Simulation summary

Compound	System	Method	Remark	Bader charge on the reacting Ru atom in the transition state [e]	Bader charge on the reacting C atom in the transition state [e]	Bader charge on the reacting H atom in the transition state [e]
bare Ru(0001)	reaction HfCpCl3 → C5H4Cl3Hf* + H* (by C-H scission; HfCpCl3 = trichloro(cyclopentadienyl)hafnium) at a full inhibitor layer of butanethiol (bound by BuSH → C4H9S* + ½ H2; 5.7 per nm²), less one molecule per cell,, 1.57 nm² cell	r2SCAN+rVV10	an unconfirmed saddle	0.10	-0.21	-0.01